Hf3PtCu2 (P-3m1) / r2SCAN / width of the hyperbolic frequency range 0.00 eV / interband ε2 averaged over 800–2500 nm 43
Sr6MgW4O18 (P1) / r2SCAN+U / electron effective mass me* (4° off the b-axis) 14 mₑ / me* at 7° from a 21 mₑ
Ag3ZnAl4 (Pmn21) / r2SCAN / Al–Al nearest-neighbor distance 2.68 angstrom / shortest Ag–Al bond length 2.71 angstrom / shortest Ag–Zn bond length 2.72 angstrom
SrMg2AuGe (I4mm) / r2SCAN / unscreened plasma energy of the conduction electrons 4.62 eV / smallest principal value of unscreened ħω_p 3.90 eV / position of the lowest plasmon resonance 11.48 eV / percentage of solar radiation absorbed by an opaque slab 47 % / daylight transmission at 10 nm thickness 21 % / width of the hyperbolic frequency range 0.00 eV
ZrMoO4 (C2/m) / r2SCAN+U / mean net atomic charge of Zr from Bader analysis 2.71 e / mean net atomic charge of Mo from Bader analysis 2.40 e / mean net atomic charge of O from Bader analysis -1.28 e
Li3PaSn2S6 (C2/m) / r2SCAN / average electron effective mass 33.00 mₑ
BiCo(PO4)2 (P-3m1) / r2SCAN+U / paramagnetic Curie temperature θp -32 K
SrMg2I6 (C2/m) / r2SCAN+rVV10 / conduction-band mass along the layers 0.54 mₑ / conduction-band density-of-states effective mass 0.71 mₑ / 300 K effective density of conduction-band states NC 1.5e+19 cm^-3 / energy separation to the next conduction band 0.17 eV / hole effective mass mh* 1.2 mₑ / intralayer hole effective mass 3.2 mₑ
Cs2Y2NpSe6 (C2/m) / r2SCAN+rVV10 / electron effective mass along the a axis 3.7 mₑ / me* along b 5.0 mₑ
Sr3Rh4Si4 (I-43m) / r2SCAN / unscreened plasma energy of the conduction electrons 2.18 eV / position of the lowest plasmon resonance 14.22 eV / quasi-static Q_LSPR (−ε1/ε2) at 633 nm 0.03 / percentage of solar radiation absorbed by an opaque slab 46 % / daylight transmission at 10 nm thickness 40 % / interband ε2 averaged over 800–2500 nm 42
(NH4)2Zn5(HPO3)6·4H2O (P-1) / r2SCAN+rVV10 shifted to the HSE06 gap / static refractive index n(0) 1.56 / electronic part of the relative permittivity (εel) 2.43 / real part of the complex refractive index at 589 nm 1.57 / Δn (long-wavelength limit) 0.026 / birefringence at a wavelength of 589 nm 0.026 / constringence 69
Sc5TeSe5 (C2/m) / r2SCAN / mean net atomic charge of Sc from Bader analysis 1.66 e / mean net atomic charge of Te from Bader analysis -1.41 e / mean net atomic charge of Se from Bader analysis -1.37 e
Mo2IrPd (Pmm2) / r2SCAN / Fermi-level density of states 0.63 per eV per atom
Zr5Bi3N (P63/mcm) / r2SCAN / K0 109 GPa
titanium(III) sulfide (Ti2S3) (C2/m) / r2SCAN / Pugh ratio (K/G) 1.38 / longitudinal acoustic velocity 6.78 km s⁻¹ / shear wave velocity 4.11 km s⁻¹ / Debye sound velocity vD 4.54 km s⁻¹ / ΘD 521 K / amorphous limit of the lattice thermal conductivity 1.2 W/m·K
Au2PbP2 (Cmcm) / r2SCAN / calculated band-gap energy (incl. SOC) 0.00 eV
TiPtZn (P-62m) / r2SCAN / heat of formation -0.75 eV atom⁻¹
Cs2NaErCl6 (Fm-3m) / r2SCAN+rVV10 / splitting of the top two valence bands 0.00 eV
Ba2PdAu (P4/mmm) / r2SCAN / mean net atomic charge of Ba from Bader analysis 1.20 e / mean net atomic charge of Pd from Bader analysis -1.25 e / mean net atomic charge of Au from Bader analysis -1.15 e
Sc3PSe2 (C2/m) / r2SCAN / unscreened plasma energy of the conduction electrons 3.71 eV / smallest principal value of unscreened ħω_p 3.16 eV / position of the lowest plasmon resonance 18.23 eV / percentage of solar radiation absorbed by an opaque slab 56 % / daylight transmission at 10 nm thickness 68 % / width of the hyperbolic frequency range 0.00 eV
YHf2N3 (P-3m1) / r2SCAN / K0 241 GPa
ScRuRhGa (Pmmm) / r2SCAN / interband imaginary permittivity ε″ at 3 eV 13 / interband imaginary permittivity ε″ at 5 eV 12
Y2CrSbO7 (Imma) / r2SCAN+U / Pugh ratio (K/G) 1.73 / longitudinal acoustic velocity 7.67 km s⁻¹ / shear wave velocity 4.38 km s⁻¹ / Debye sound velocity vD 4.87 km s⁻¹ / ΘD 633 K / amorphous limit of the lattice thermal conductivity 1.7 W/m·K
ScMgPd2 (P4/mmm) / r2SCAN / average Bader volume of Sc 10.5 Å3 / average Bader volume of Mg 5.8 Å3 / average Bader volume of Pd 25.6 Å3
GdHS (P-6m2) / r2SCAN / conduction-band density-of-states effective mass 0.45 mₑ / 300 K effective density of conduction-band states NC 7.5e+18 cm^-3 / energy offset of the next same-spin conduction band 0.56 eV / hole effective mass mh* 0.34 mₑ / mdh* 0.43 mₑ / effective valence band density of states (300 K) 7e+18 cm^-3
Sn3S2Br2 (C2/m) / r2SCAN+rVV10 shifted to the HSE06 gap / calculated absorption onset energy minus bandgap 0.47 eV / direct absorption onset at α = 10 μm⁻¹ 2.47 eV / 589 nm absorption coefficient due to k-conserving transitions 2.9 per μm / ideal solar cell efficiency for a 0.5 μm thick absorber with direct absorption only 18.4 %
BaAl2Ge2O8 (P21/c) / r2SCAN shifted to the HSE06 gap / static refractive index n(0) 1.61 / electronic part of the relative permittivity (εel) 2.60 / real part of the complex refractive index at 589 nm 1.63 / Δn (long-wavelength limit) 0.011 / birefringence at a wavelength of 589 nm 0.012 / constringence 60
Ce2Ni3PtSi4 (P-4m2) / r2SCAN / density of states at the Fermi level with spin-orbit coupling 0.58 per eV per atom
GeO2 (C2/m) / r2SCAN / average electron effective mass 0.30 mₑ
La3Au9In2 (Immm) / r2SCAN / In 5s PDOS per atom integrated over occupied states 1.3 / occupied In 5s band centre relative to EF -5.80 eV / In 5p PDOS per atom integrated over occupied states 2.3 / occupied In 5p band centre relative to EF -3.39 eV
Sc4AgAu2Ga (R-3m) / r2SCAN / heat of formation -0.67 eV atom⁻¹
LuCd2 (P6/mmm) / r2SCAN / mean net atomic charge of Lu from Bader analysis 1.42 e / mean net atomic charge of Cd from Bader analysis -0.71 e